{"compound": "clean Si(111)-2×2 with adatoms", "system": "band of the antisymmetric Si-H stretch of SiH3 bonded to Si (2 modes per cell) at the reacting site after the step SiH4(g) → SiH3* + H* (at an adatom and the nearest rest atom (bare Si and bare Si)), 1.5 nm² cell", "method": "rev-vdW-DF2", "remark": "the product may have lower forms", "intensity-weighted mean harmonic frequency [cm-1]": 2132}